First-principles data

With PET-MAD corrected by r2SCAN, we obtain for Pt₂Ge₃ [Pnma, no. 62] (temperature: 1200) a difference between the largest and the smallest expansion along the cell's axes, from 300 K to 1200 K, in dynamics under a potential corrected by DFT of 9.0 10⁻⁶/K.